Calculated properties

r2SCAN gives LaCuOSe [P4/nmm] (same cell size and shape as LaCuOS) a mean electron mass of 0.53 m_e.

PBE gives ZrSiC2 [P3m1] (P3m1 order with 38% unlike pairs) (remark: doubtful) a mean electron mass of 0.79 m_e.

PBEsol predicts that Na6Cl5I [Cmmm] has a mean electron mass of 0.36 m_e.

vdW-DF2 predicts that NaAgLi2H8N4 [C2] (+3.6% strain along [001], no Poisson relaxation) has a mean electron mass of 0.56 m_e.

PBEsol predicts that K3ClI2 [P-3m1] has a mean electron mass of 0.36 m_e.

LDA gives Li2TaNbO6 [R3] (uniaxially strained by +1.2% along [0001]) a mean electron mass of 1.10 m_e.

PBEsol predicts that InGaN2 [P3m1] has a mean electron mass of 0.05 m_e.

PBEsol gives BaPbHf2O6 [P4/mmm] (remark: doubtful) a mean electron mass of 0.83 m_e.

PW91 gives rock salt LiCl (under 3 GPa) a mean electron mass of 0.45 m_e.

r2SCAN predicts that Zn3S2Se [P3m1] ((0001) biaxial strain, ε = +3%) has a mean electron mass of 0.17 m_e.

r2SCAN+D3(BJ) predicts that YLuSe2F2 [R-3m] has a mean electron mass of 0.51 m_e.

PBE gives GeSi2 [P-3m1] a mean electron mass of 0.29 m_e.

PBEsol predicts that Ga4Al2PAs5 [Cm] ((100) biaxial strain, ε = +3%) has a mean electron mass of 0.05 m_e.

LAK gives SnSiO4 [P-6m2] a mean electron mass of 0.57 m_e.

PBE predicts that Ag2TaNbO6 [R-3] has a mean electron mass of 0.45 m_e.

r2SCAN gives K2BiAsSnS6 [P3] a mean electron mass of 0.61 m_e.

optB88-vdW gives HfTiS4 [P-3m1] (uniaxially strained by +2.4% along [0001]) a mean electron mass of 0.78 m_e.

PBE gives InGaAl2O6 [Cm] ((001) biaxial strain, ε_∥ = +1%, ε_⊥ = 0) a mean electron mass of 0.27 m_e.

PBE predicts that Na2Bi2Te3Se [Imm2] has a mean electron mass of 0.10 m_e.

PBEsol gives Na6SnWO8 [P2] (+2.4% biaxial strain in the (001) plane) a mean electron mass of 0.74 m_e.

In experiments on unstrained SiC (zincblende, F-43m), the electron mass is 0.31 m_e. PBEsol gives 3C-SiC ((111) biaxial strain, ε = +1.5%) a mean electron mass of 0.29 m_e.

LDA gives In4Ga4P5As3 [P1] a mean electron mass of 0.05 m_e.

rev-vdW-DF2 gives Se5S [P1] (-2% uniaxial strain along [001]) a mean electron mass of 0.15 m_e.

r2SCAN gives InAlSe3 [Cm] a mean electron mass of 0.14 m_e.

PBEsol gives CsYHgSe3 [Cmcm] ((001) biaxial strain, ε = +1%) a mean electron mass of 0.21 m_e.

r2SCAN predicts that Cs2PdF6 [Fm-3m] has a mean electron mass of 3.27 m_e.

PBEsol predicts that B3 AlP has a mean electron mass of 0.32 m_e.

LDA gives KHF2 [I4/mcm] (uniaxially strained by -0.75% along [100]) a mean electron mass of 0.56 m_e.

LDA predicts that Si2CGe [I-42d] ((001) biaxial strain, ε_∥ = +2%, ε_⊥ = 0) has a mean electron mass of 0.24 m_e.

PW91 gives AlGaB2N4 [Amm2] (+1% uniaxial strain along [001]) a mean electron mass of 0.48 m_e.

PBEsol predicts that BaSr3F8 [R-3m] ((0001) biaxial strain, ε = -0.5%) has a mean electron mass of 0.50 m_e.

PBE gives ZnGeTi2O6 [R3] ((0001) biaxial strain, ε = -3%) a mean electron mass of 1.50 m_e.